{"formula": "antipolar Pbca phase of ZrO2 with La and V substituted on 6.25% and 6.25% of the cation sites, respectively", "case": "0 GPa, Zr28La2V2O64 quasirandom supercell, single configuration", "xc": "HSE06 on r2SCAN+rVV10 geometries", "remark": "not checked against measurements", "energy relative to the monoclinic phase [meV per formula unit]": 72.6}
{"formula": "Ag-doped tetragonal (P42/nmc) ZrO2 with Ag on 6.25% of cation sites and compensating vacancies on 4.69% of O sites", "case": "0 GPa, Zr30Ag2O61 quasirandom supercell, single configuration", "xc": "PBEsol", "remark": "the same calculation in r2SCAN+rVV10 missed its lab check", "energy relative to the monoclinic phase [meV per formula unit]": 22.0}